Simulation summary

formula & system & method & remark & result \\
\hline
α-cristobalite SiO$_{2}$(101) surface with 2.4 OSi(CH3)3 and 2.4 OH groups per nm² & Cl atom (bonded to Hf; accepting an H bond from O; one of 4 alike) of intact adsorbed HfCl4, surface coverage 0.61 nm⁻² & r2SCAN ΔSCF on r2SCAN+rVV10 geometries & its lab check passed, but had no case like this; one of several forms of this termination & Cl 2p3/2 core-level binding energy (CLBE, from the surface's pre-adsorption vacuum level, aligned to one measured peak) 204.11 eV \\
O-precovered Ru(0001) (0.25 ML, hcp sites, 2×2) & Cl atom (in BCl2; bonded to B, and to Ru of the surface) of reacted BCl3 (split into BCl2 (on O and Ru) and Cl (on Ru)), surface coverage 0.99 nm⁻² & PBEsol ΔSCF on r2SCAN+rVV10 geometries & its lab check passed, but had no case like this; other products may be lower & Cl 2p3/2 core-level binding energy relative to E$_{F}$ (calibrated against one experimental peak) 199.51 eV \\
Si(100)-(2×1) with two F atoms per dimer, one at each end & Cl atom (in Cl3Hf; bonded to Hf; one of 3 alike) of reacted HfCl4 (split into Cl3FHf (with F from the slab, on F) and Cl (on Si)), surface coverage 0.85 nm⁻² & HSE06 ΔSCF on r2SCAN+rVV10 geometries & its lab check passed, but had no case like this; other products may be lower & Cl 2p3/2 core-level binding energy (CLBE, from the surface's pre-adsorption vacuum level, aligned to one measured peak) 204.87 eV \\